DFT results

Calculations on a neutral vacancy on the Pt sublattice (4-fold site) in Ag1 Ge4 La2 Pt3 [No. 115] (30-atom cell, from the pure elements) with DFT-PBEsol yield an energy of formation of 1.90 eV. With rVV10, we obtain for a neutral H vacancy in perovskite CsCaH3 [Pm-3m] (40-atom cell, from the pure elements) (remark: doubtful: it includes the strain energy of another functional's geometry) an energy of formation of 1.39 eV. With DFT (r2SCAN), we obtain for a neutral Cu self-interstitial in B1 Cu1 Ir1 [No. 43] (24-atom cell, from the pure elements) (remark: doubtful: it includes the strain energy of another functional's geometry) an energy of formation of 1.69 eV. With DFT-PBEsol, we obtain for a neutral vacancy on the Hf sublattice in B2 C2 Hf1 Sr1 [No. 164] (24-atom cell, from the pure elements) an energy of formation of 1.82 eV. Calculations on neutral Zn on the Sn site (site 2 of 3) in Ca1 Sn4 Sr2 Zn3 [No. 115] (30-atom cell, from the pure elements) with DFT-PBEsol yield an energy of formation of 0.38 eV. Calculations on neutral Te on the Se site (next to 3 Mo) in a sheet of Mo2 Se3 Te3 W1 (27-atom cell, from the pure elements) with DFT-PBEsol yield an energy of formation of 0.65 eV. Calculations on a neutral vacancy on the Zn sublattice (site 1 of 2) in Au1 Ca5 Zn4 [No. 123] (40-atom cell, from the pure elements) with r²SCAN+SOC (remark: doubtful: it includes the strain energy of another functional's geometry) yield an energy of formation of 0.75 eV. Calculations on a neutral vacancy on the Al sublattice (next to 6 Al and 6 Ti) in Al2 N2 Ta1 Ti3 [No. 156] (32-atom cell, from the pure elements) with SCAN+rVV10 (remark: doubtful: it includes the strain energy of another functional's geometry) yield an energy of formation of 3.55 eV. With BLYP, we obtain for neutral Mg on the Zn site (next to 1 Se and 3 Te) in ordered Mg₀.₂₅Zn₀.₇₅Se₀.₂₅Te₀.₇₅ [No. 8] (32-atom cell, from the pure elements) (remark: doubtful: it includes the strain energy of another functional's geometry) an energy of formation of -0.90 eV. With r²SCAN+SOC, we obtain for a neutral vacancy on the Ti sublattice (14-fold site) in Al1 Ru4 Ti3 [No. 47] (32-atom cell, from the pure elements) an energy of formation of 5.13 eV. With WC, we obtain for a neutral vacancy on the Sn sublattice in H6 K2 O6 Sn1 [No. 148] (60-atom cell, from the pure elements) (remark: doubtful: it includes the strain energy of another functional's geometry) an energy of formation of 7.42 eV. Calculations on a neutral N self-interstitial in C2 N2 Nb3 Ti1 [No. 139] (32-atom cell, from the pure elements) with DFT-PBEsol yield an energy of formation of 3.30 eV. With hybrid DFT (HSE06), we obtain for neutral Sc on the In site in In3 Ru2 Sc3 [No. 157] (24-atom cell, from the pure elements) (remark: doubtful: it includes the strain energy of another functional's geometry) an energy of formation of -0.16 eV. With DFT (r2SCAN), we obtain for a neutral vacancy on the Ba sublattice (site 2 of 2) in Ba3 Ni1 O9 Ru2 [No. 164] (30-atom cell, from the pure elements) (remark: not the ground state) an energy of formation of 8.59 eV. Calculations on neutral C on the Si site in C1 Mn2 Sc2 Si2 [No. 139] (35-atom cell, from the pure elements) with DFT (r2SCAN) yield an energy of formation of 2.10 eV. Calculations on neutral Sn on the Cd site in Cd1 O4 Sn3 [No. 11] (32-atom cell, from the pure elements) with MACE-MPA-0 (machine-learned potential) (remark: doubtful: it includes the strain energy of another functional's geometry) yield an energy of formation of -1.22 eV.